a free-standing (011) film of 5 cation layers cut from non-polar orthorhombic (Pbcn) HfO2, indexed on a 4.9 × 5.7 × 5.2 Å cell, bare | r²SCAN+rVV10 (remark: not checked against measurements; it may have no barrier to the lower form; only metastable) | interlayer spacing between cation layers 1 and 2 (numbered from the surface, averaged over both faces) 1.753 angstrom | interlayer spacing between cation layers 2 and 3 (numbered from the surface, averaged over both faces) 1.946 angstrom
SiMe3Cl adsorbed on 4H-SiC(0001), with one H on each top Si atom, coverage 1.02 per nm², intact | r²SCAN+rVV10 | minimum nonbonded Cl(ads)···H(surf) distance 3.10 angstrom
surface-bound MoCl5 on silicon-terminated Mo3Si(110) | r²SCAN+rVV10//rev-vdW-DF2 (remark: the same calculation in rev-vdW-DF2 missed its lab check) | adsorption energy E_ads (negative = bound) -3.90 eV | formation energy, ΔE_form, using solid Mo, HCl gas and H2 gas as references -4.67 eV
α-cristobalite SiO2(101) slab with single (Q3) silanols at a coverage of 4.9 nm⁻², F atom (bonded to Ga) of intact adsorbed GaF3, coverage 0.61 per nm² | HSE06 ΔSCF on r²SCAN+rVV10 geometries (remark: its lab check passed, but had no case like this) | F 1s core ionization energy (relative to the vacuum level of the surface with no adsorbate, calibrated using one experimental peak) 690.86 eV
pristine TiN(100), bis(cyclopentadienyl)ruthenium adsorbed on a full inhibitor layer of butanal (bound by butanal → C4H7O* + ½ H2; 5.6 per nm²), less one molecule per cell,, 1.78 nm² cell | transition-state theory on optB88-vdW//r²SCAN+rVV10 (remark: not checked against measurements; with estimated vibrations) | Ea(molecular desorption, 250 °C) in the Arrhenius rate law 0.64 eV | lg(k_des/s⁻¹), molecular desorption, T = 150 °C 8.6 | lg(k_des/s⁻¹), molecular desorption, T = 250 °C 10.1 | lg(k_des/s⁻¹), molecular desorption, T = 350 °C 11.1
NH2/NH-terminated amorphous Si3N4 (4.3 NH2/nm², 4.3 NH/nm²), reaction [C5H7O2]* + Mo(MeCp)(CO)2(NO) → [C5H7O2]Mo(MeCp)(CO)(NO)* + CO (Mo(MeCp)(CO)2(NO) = dicarbonyl(methylcyclopentadienyl)(nitrosyl)molybdenum) at a full inhibitor layer of acetylacetone (enol) (bound by Hacac + NH2* → C5H7O2* + NH3; 3.4 per nm²), less one molecule per cell,, 1.16 nm² cell, gas at 10 Pa | transition-state theory on r²SCAN+rVV10 (remark: not checked against measurements; its edge-sharing tetrahedra may be unusually reactive; one patch of a glass that a learned potential made; the slab has a lower form; with estimated vibrations) | Arrhenius activation energy for desorption of the gaseous product at 250 °C 0.19 eV | log₁₀ of the Arrhenius prefactor for desorption of the gaseous reaction product, in s⁻¹, at 250 °C 13.8 | log10 k in s⁻¹ for the product desorption step at 250 °C 11.9
CH2CCHC* → CH2CCC* + H* on Co/Si-terminated CoSi(100) | RPBE//rev-vdW-DF2 | energy barrier for the surface reaction from the adsorbed initial state 1.36 eV
elementary step cyclo[CH2CH2CH2CH2CH2]* → cyclo[CH2CH2CH2CH2CH]* + H* over Si-terminated MoSi2(112) (tetragonal phase) | rev-vdW-DF2 | C-H separation at the saddle point for the dissociating bond 1.47 angstrom | abs(ν_imag) at the TS, rigid slab 1319 cm⁻¹ | q_ads(TS), net Bader charge -0.40 e | ZPE difference between transition state and initial state -0.15 eV